{"compound": "hydrogen-terminated Ge(001)-2×1 surface", "system": "reaction SnCl2(g) + H* → SnHCl2* (insertion in a surface bond) at a surface Ge atom, 2.56 nm² surface cell", "method": "r2SCAN+rVV10", "TS distance between the Sn and Ge atoms that become bonded [angstrom]": 2.75, "TS distance between the Sn and H atoms that become bonded [angstrom]": 1.88, "TS bond length of the Ge–H bond that is cleaved [angstrom]": 2.10, "lower bound on the imaginary mode frequency at the first-order saddle point [cm-1]": 248}